Simulation summary

formula, symmetry, case, method, remark, result
Mg2Mn3O8, P4332, -, HSE06, -, volume 11 Å³/atom
TaS, P-6m2, -, r2SCAN, -, net spin moment 0.0 Bohr magnetons per atom
LiCuP2N4, I-4, (211) slab, r2SCAN, may be polar, γ_surf 2.0 J/m²
Cs2Rb2PdTe2Cl2, Cmmm, (201) slab, r2SCAN+rVV10, -, γ_surf 0.4 J/m²